We ran SevenNet-l3i5 (machine-learned potential) on PdNi4In (P-6m2) and found that its stiffness matrix element C11 is 142.8 GPa, its stiffness matrix element C12 is 194.6 GPa, its stiffness matrix element C13 is 59.51 GPa, its stiffness matrix element C33 is 267.8 GPa and its stiffness matrix element C44 is 4.42 GPa.
When Ru13Ir3 (P4/mmm) is calculated with DFT-PBEsol (remark: doubtful: the cell is unstable against strain in DFT), the stiffness matrix element C11 is 126.6 GPa, the stiffness matrix element C12 is 548.6 GPa, the stiffness matrix element C13 is 217.8 GPa, the stiffness matrix element C33 is 581.8 GPa and the stiffness matrix element C44 is 158.8 GPa.
We ran DFT-PBEsol on CuNb (No. 129) (remark: doubtful: the cell is unstable against strain in DFT) and found that its stiffness matrix element C11 is 149.4 GPa, its stiffness matrix element C12 is 219.0 GPa, its stiffness matrix element C13 is 135.5 GPa, its stiffness matrix element C33 is 283.2 GPa and its stiffness matrix element C44 is 59.76 GPa.
When MoN₅Ti₄ (No. 139) is calculated with GFN1-xTB (tight binding), the stiffness matrix element C11 is 306.2 GPa, the stiffness matrix element C12 is 191.4 GPa, the stiffness matrix element C13 is 143.0 GPa, the stiffness matrix element C33 is 339.7 GPa and the stiffness matrix element C44 is -103.5 GPa.
We ran PET-OMat-S (machine-learned potential) on Ag₆Au₃BiSn₂ (No. 156) and found that its stiffness matrix element C11 is 86.54 GPa, its stiffness matrix element C12 is 80.44 GPa, its stiffness matrix element C13 is 56.65 GPa, its stiffness matrix element C33 is 86.40 GPa and its stiffness matrix element C44 is 1.77 GPa.
When FePu₂ (No. 189) is calculated with PET-OMat-S (machine-learned potential), the stiffness matrix element C11 is 35.28 GPa, the stiffness matrix element C12 is 42.20 GPa, the stiffness matrix element C13 is 37.72 GPa, the stiffness matrix element C33 is 53.62 GPa and the stiffness matrix element C44 is 5.36 GPa.
When NbPt₂ (No. 227) is calculated with DFT-PBEsol (remark: doubtful: two programs disagree under PBEsol), the stiffness matrix element C11 is 390.9 GPa, the Hill-averaged Poisson ratio is 0.292 and the longitudinal acoustic velocity (polycrystalline average) is 5.177 km s⁻¹.
We ran PET-OMAD-S (machine-learned potential) on Ag₂CaSe₄Sn (No. 121) and found that its stiffness matrix element C11 is 51.91 GPa, its stiffness matrix element C12 is 56.93 GPa, its stiffness matrix element C13 is 40.29 GPa, its stiffness matrix element C33 is 35.56 GPa and its stiffness matrix element C44 is 10.74 GPa.
We ran DFT-PBEsol on BaO₃Pd (No. 194) (remark: doubtful: the cell is unstable against strain in DFT) and found that its stiffness matrix element C11 is 144.6 GPa, its stiffness matrix element C12 is 56.54 GPa, its stiffness matrix element C13 is 36.92 GPa, its stiffness matrix element C33 is 210.7 GPa and its stiffness matrix element C44 is -17.18 GPa.
We ran SevenNet-l3i5 (machine-learned potential) on Ni₂Si₂Ta (No. 139) and found that its stiffness matrix element C11 is 206.9 GPa, its stiffness matrix element C12 is 252.6 GPa, its stiffness matrix element C13 is 202.0 GPa, its stiffness matrix element C33 is 357.0 GPa and its stiffness matrix element C44 is 58.94 GPa.
We ran PET-OMat-S (machine-learned potential) on LiAlS2 (R-3m) (remark: doubtful: the cell is unstable against strain in DFT) and found that its stiffness matrix element C11 is 117.0 GPa, its stiffness matrix element C12 is 31.45 GPa, its stiffness matrix element C13 is 18.46 GPa, its stiffness matrix element C33 is 181.5 GPa and its stiffness matrix element C44 is -11.47 GPa.
When Na₂PSe₄Tl (No. 121) is calculated with SevenNet-l3i5 (machine-learned potential) (remark: doubtful: the cell is unstable against strain in DFT), the stiffness matrix element C11 is 33.60 GPa, the stiffness matrix element C12 is 13.99 GPa, the stiffness matrix element C13 is 13.42 GPa, the stiffness matrix element C33 is 25.80 GPa and the stiffness matrix element C44 is 5.55 GPa.